Crystal  Case  Theory  Remark  Reaction threshold energy from thermochemistry at 0 K [eV]
gas-phase dissociative ionization e⁻ + AlH(NMe3) → AlH + NMe3⁺ + 2 e⁻  -  r²SCAN-D4//ωB97X-D3(BJ)  not checked against measurements  8.25
fragmentation of an isolated RuBr$_{2}$(CO)$_{3}$ molecule into RuBr$_{2}$(CO)$_{2}$⁻ and CO upon electron attachment  -  B2GP-PLYP-D3(BJ)//ωB97X-D3(BJ)  not checked against measurements  -1.84
H⁻ production by DEA to gas-phase BH$_{2}$Br with BHBr as the neutral fragment  -  PBE0-D3(BJ)//ωB97X-D3(BJ)  not checked against measurements  3.67
gas-phase ion-pair formation e⁻ + AsEt2 → AsEt⁻ + C2H5⁺ + e⁻  -  r²SCAN-D4//ωB97X-D3(BJ)  not checked against measurements  9.76
gas-phase dissociative ionization e⁻ + HfCp(NH2) → Hf(NH2) + Cp⁺ + 2 e⁻  -  ωB97M-V//ωB97X-D3(BJ)  not checked against measurements; spin-contaminated  12.64
the gas-phase dissociative ionization e⁻ + GeMeBr3 → GeBr3 + CH3⁺ + 2 e⁻  -  CCSD(T)//ωB97X-D3(BJ)  not checked against measurements  13.06
NH$_{2}$⁻ formation via Nb atom loss upon electron attachment to gas-phase Nb(NH$_{2}$)  -  r²SCAN-D4//ωB97X-D3(BJ)  not checked against measurements  3.23
gas-phase dissociative ionization e⁻ + AuMe(C2H4) → AuMe + C2H4⁺ + 2 e⁻  -  B2GP-PLYP-D3(BJ)//ωB97X-D3(BJ)  not checked against measurements  11.50
gas-phase dissociative electron attachment e⁻ + YMe2(OH) → YMe(OH) + CH3⁻  -  r²SCAN-D4//ωB97X-D3(BJ)  not checked against measurements  2.64
fragmentation of an isolated GeO(OH) molecule into GeO⁻ and OH upon electron attachment  -  CCSD(T)//ωB97X-D3(BJ)  not checked against measurements  1.34
gas-phase ion-pair formation e⁻ + EtSH → CH2CH2SH⁺ (rearranged) + H⁻ + e⁻  parent molecule: ethanethiol  CCSD(T)//ωB97X-D3(BJ)  not checked against measurements  10.26
gas-phase dissociative electron attachment e⁻ + HCOOMe → CH3OCO + H⁻  parent molecule: methyl formate  B2GP-PLYP-D3(BJ)//ωB97X-D3(BJ)  not checked against measurements  3.62